transition-state theory on HSE06-D3(BJ)//r²SCAN+rVV10 gives the reaction O-H* + GaCl3 → O-GaCl2* + HCl at a full inhibitor layer of aniline (bound by aniline + OH* → C6H6N* + H2O; 4.2 per nm²), less one molecule per cell, on amorphous HfO2 with 6.7 OH/nm² (surface cell area 1.19 nm², p = 10 Pa) (remark: not checked against measurements; one patch of a glass that a learned potential made; with estimated vibrations) a log10(r_net / s⁻¹) per site at 150 °C, competing reactions neglected of 4.3, a log10(r_net / s⁻¹) per site at 250 °C, competing reactions neglected of 4.2 and a log10(r_net / s⁻¹) per site at 350 °C, competing reactions neglected of 4.1.